Simulation summary

Task: estimate the SCAN+rVV10 result for a neutral Mg-on-Te antisite (site 4 of 4) in Mg2Zn5Te7 (Imm2) (28-atom cell).
Answer: theoretical widest gap near the Fermi level 0.948 eV and theoretical gap between filled and empty levels 0.948 eV